First-principles data

diffusion of the Ni self-interstitial along the Σ9 (221)[1-10] symmetric tilt grain boundary in CsCl-type NiAl; RPBE (remark: not checked against measurements); segregation energy from the same defect in bulk NiAl (negative if bound) -3.63 eV